Crystal; Symmetry; Theory; Remark; Magnetization M [μ_B/atom]
CrAsO4; I41md; DFT-r2SCAN; -; 0.0
Rb2TlIn2; I4/mmm, No. 139; r2SCAN+rVV10; -; 0.0
MnRhIrGe; P4/nmm, No. 129; DFT-r2SCAN; the magnetic order is undecided; 1.3
xenotime TbPO4; -; DFT-PBE; 4f moments left out; 0.0
Ba2CrS4; Cmcm, No. 63; DFT-r2SCAN; -; 0.3
WRh6Pt2Zn; P2/m, No. 10; DFT-r2SCAN; -; 0.0
La3RhAu5; P-62m; DFT-r2SCAN; -; 0.0
Cs2InGaH4; Pmma, No. 51; DFT-r2SCAN; -; 0.0
K4Mn3F12; Cmmm, No. 65; r2SCAN+U; -; 0.0
β-Zr; -; DFT-r2SCAN; -; 0.0
Bi2Sn2Te2S3; P-3m1; r2SCAN+rVV10; -; 0.0
Mg2ZnS3; P-3m1, No. 164; r2SCAN+rVV10; -; 0.0